LaPdSi2 in Cmcm by DFT (r2SCAN) -> interband ε$_{2}$ at 3 eV 11, interband ε$_{2}$ at 5 eV 7.5
yttrium copper gallium germanide YCu$_{2}$GaGe in P4/nmm, No. 129 by DFT (r2SCAN) -> V$_{zz}$ at the Ge nucleus 1.70 ×10²¹ V/m², EFG asymmetry parameter η at the Ge site 0.00, magnitude of the Ge quadrupole coupling constant 8.05 MHz, frequency of the uppermost Ge NQR line 1.34 MHz
YRhAu$_{2}$ intermetallic in I$\bar{4}$m2, No. 119 by DFT (r2SCAN) -> N(E$_{F}$) 0.36 per eV per atom
HfGeS$_{4}$ in Cmc2$_{1}$, No. 36 by r²SCAN+rVV10 -> m*$_{e}$ (∥ layers) 0.52 mₑ, m*$_{DOS}$ (electrons) 1.3 mₑ, conduction band effective density of states N$_{c}$ at 300 K 3.9e+19 cm⁻³, energy offset of the second conduction band from the first 0.00 eV, hole effective mass m$_{h}$* 0.56 mₑ, in-plane effective mass of holes 0.47 mₑ
BaCN$_{2}$ in P3$_{1}$21, No. 152 by DFT (r2SCAN) -> minimum carbon–nitrogen bond distance d$_{min}$ 1.23 Å, minimum barium–nitrogen bond distance d$_{min}$ 2.80 Å
Ca$_{4}$Ag$_{3}$Sn intermetallic in Pmm2, No. 25 by DFT (r2SCAN) -> N(E$_{F}$) 0.50 per eV per atom
cesium rubidium vanadium oxide CsRbV$_{2}$O$_{6}$ in C2/c, No. 15 by DFT (r2SCAN) -> volume per atom 20 A^3/atom
palladium ruthenium fluoride PdRuF$_{6}$ in P$\bar{3}$1c, No. 163 by DFT (r2SCAN) -> minimum ruthenium–fluorine bond distance d$_{min}$ 1.92 Å, minimum palladium–fluorine bond distance d$_{min}$ 2.18 Å
Ba$_{2}$Au$_{3}$Bi$_{5}$ intermetallic in Ibam, No. 72 by r²SCAN+rVV10 -> plasma energy ħω_p 3.53 eV, rms Fermi velocity ⟨v_F²⟩^(1/2) 5.54 ×10⁵ m/s, electrical resistivity times electron MFP 24.3 ×10⁻¹⁶ Ω m², minimum plasma frequency 1.98 eV, largest principal plasma frequency 4.42 eV, electrical resistivity times electron mean free path (ρ·λ) for transport along the best axis 17.0 ×10⁻¹⁶ Ω m²
C$_{12}$H$_{13}$Fe$_{2}$NO$_{6}$S$_{2}$ in P$\bar{1}$, No. 2 by r²SCAN+rVV10 -> minimum hydrogen–carbon bond distance d$_{min}$ 1.09 Å, minimum carbon–oxygen bond distance d$_{min}$ 1.15 Å, minimum nitrogen–carbon bond distance d$_{min}$ 1.43 Å, minimum iron–carbon bond distance d$_{min}$ 1.75 Å, minimum carbon–sulfur bond distance d$_{min}$ 1.84 Å
NbVMoRu intermetallic in P4mm, No. 99 by DFT (r2SCAN) -> spectral reflectance R(λ) at 450 nm 59 %, spectral reflectance R(λ) at 550 nm 62 %, spectral reflectance R(λ) at 633 nm 63 %, spectral reflectance R(λ) at 650 nm 64 %
Sr21Co14O43 in P-1 by r²SCAN+U -> minimum cobalt–oxygen bond distance d$_{min}$ 1.81 Å, minimum strontium–oxygen bond distance d$_{min}$ 2.42 Å
B2 ErZn in Pm-3m by DFT (r2SCAN) -> CIELAB lightness L* 77, a* coordinate in CIELAB color space -1, b* 2, colour coordinate C* (CIELAB) 2
Pd$_{6}$ZnBi intermetallic in P4/mmm, No. 123 by DFT (r2SCAN) -> magnitude of the Bi quadrupole coupling constant 56.4 MHz, frequency of the uppermost Bi NQR line 9.40 MHz
Y$_{2}$PtGa intermetallic in P2$_{1}$/m, No. 11 by DFT (r2SCAN) -> Y 4d partial density of states at the Fermi level per eV per Y atom 0.67, Pt 5d partial density of states at the Fermi level per eV per Pt atom 0.20, Ga 4s partial density of states at the Fermi level per eV per Ga atom 0.028, Ga 4p partial density of states at the Fermi level per eV per Ga atom 0.94
calcium carbide CaC in P4/mmm, No. 123 by hybrid DFT (HSE06) -> computed band gap 0.0 eV
Ni$_{6}$Ge$_{2}$Sb in P$\bar{6}$2m, No. 189 by DFT (r2SCAN) -> CIELAB lightness L* 77, a* coordinate in CIELAB color space 1, b* 14, colour coordinate C* (CIELAB) 14
potassium thallium calcium chloride KTlCaCl$_{6}$ in P$\bar{3}$1c, No. 163 by r²SCAN+rVV10 shifted to the HSE06 gap -> n$_{∞}$ 1.74, ε$_{∞}$ 3.02, refractive index at 589 nm 1.78, optical birefringence (λ → ∞) 0.019, Δn(589 nm) 0.023, Abbe number 22
PbV(PO$_{4}$)$_{2}$ in C2/m, No. 12 by r²SCAN+U -> electron effective mass along a 3.1 mₑ, effective electron mass in the b direction 6.9 mₑ
titanium ruthenium antimonide Ti$_{4}$Ru$_{7}$Sb$_{6}$ in Im$\bar{3}$m, No. 229, 121Sb Mössbauer parameters by DFT (r2SCAN) -> Sb Mössbauer shift δ (w.r.t. InSb) 2.63 mm/s, Sb quadrupole coupling constant 0.09 mm/s, V$_{zz}$ at the Sb nucleus -0.20 ×10²¹ V/m², EFG asymmetry parameter η at the Sb site 0.00
CeGdO$_{2}$Br$_{2}$ in P4mm, No. 99 by r²SCAN+rVV10 shifted to the HSE06 gap -> n$_{∞}$ 1.94, ε$_{∞}$ 3.76, refractive index at 589 nm 1.97, optical birefringence (λ → ∞) 0.059, Δn(589 nm) 0.062, Abbe number 50
Sr2Co2CP2 in C2/m by DFT (r2SCAN) -> elastic constant C$_{44}$ 52.6 GPa, elastic constant C$_{55}$ 49.6 GPa, elastic constant C$_{66}$ 45.0 GPa, elastic constant C$_{15}$ -2.1 GPa, elastic constant C$_{25}$ 15.7 GPa, elastic constant C$_{35}$ -14.0 GPa
Ca$_{2}$In$_{5}$Sn intermetallic in Pbam, No. 55 by DFT (r2SCAN) -> N(E$_{F}$) 0.45 per eV per atom
Se in C2221 by r²SCAN+rVV10 -> energy offset between the first and second valence bands 0.00 eV